First-principles data

Within MS-PBEl, Ti incorporated on the In sublattice (4-fold site) in brownmillerite barium indate (1 in 8) (remark: doubtful: it includes the strain energy of another functional's geometry) is found to have a substitution energy of -4.5 eV.
Sb incorporated on the Se sublattice (next to 1 Cu and 2 In) in Al1 Cu1 In4 Se8 (space group P-42m, No. 111) (1 in 16) was studied in hybrid DFT (HSE06) (remark: doubtful), where its net spin moment of the cell equals 0.000 μB and its largest spin moment on one atom equals 0.000 μB.
The (010) surface of Zn5SSe2Te2 (space group Cm) (4.1 Å film) was studied in DFT (r2SCAN), where its ionization energy equals 5.9 eV.
The (001) face of Au12 Ge1 (space group Im-3, No. 204) (11.5 Å film) was studied in DFT (PBEsol) (remark: doubtful), where its density of states within about 0.2 eV of the Fermi level equals 0.393 states/eV per atom.
Cl incorporated on the O sublattice (5-fold site) in La1 N1 O2 Ti1 (space group I2<sub>1</sub>2<sub>1</sub>2<sub>1</sub>, No. 24) (25% Cl) was studied in DFT (PBEsol) (remark: doubtful: the moment doesn't fit the electron count, so bands are partly filled on this k-mesh), where its net spin moment of the cell equals 0.787 μB and its largest spin moment on one atom equals 0.333 μB.
Within r²SCAN+D3(BJ), Ca1 Cu11 Si1 (space group P-1, No. 2) is found to have a density of states within about 0.4 eV of the Fermi level of 0.302 states/eV per atom.
Within DFT (PBEsol), a (0001)-oriented slab of Ir1 O6 Ru2 (about 8 Å thick ({111} on the underlying cubic axes), with Se for the outermost O) is found to have a density of states within about 0.2 eV of the Fermi level of 0.605 states/eV per atom, a spin polarisation near the Fermi level of -39.56 % and a largest spin moment on one atom of 1.026 μB.
Within r²SCAN+rVV10, Ge incorporated on the Bi sublattice (6-fold site) in pilsenite (Bi<sub>4</sub>Te<sub>3</sub>) (space group R-3m, No. 166) (1 in 16) is found to have a computed gap between filled and empty levels of 0.000 eV.
A (110) film of K2NiO2 (about 11 Å thick, with Fe for the outermost Ni) was studied in DFT (PBEsol) (remark: doubtful: differences from other cells or methods may come from unequal k-meshes, smearings or other settings), where its largest spin moment on one atom equals 2.888 μB.
silver metagermanate (space group Cmc2<sub>1</sub>, No. 36) was studied in DFT (r2SCAN), where its lattice constant a equals 9.830 Å, its lattice constant b equals 6.787 Å, its lattice constant c equals 5.142 Å, its density equals 6.513 g/cm³, its mean distance to the nearest neighbour equals 1.926 Å and its shortest distance between two atoms equals 1.736 Å.
A neutral Li vacancy in CsLiTlBi (space group R3m) (32-atom cell) was studied in hybrid DFT (HSE06), where its computed widest gap near the Fermi level equals 0.602 eV and its computed gap between filled and empty levels equals 0.000 eV.
Within r²SCAN+SOC, Ge2 Sc2 Se5 (space group Cm, No. 8) (remark: doubtful: it includes the strain energy of another functional's geometry) is found to have a formation energy of -1.1 eV per atom.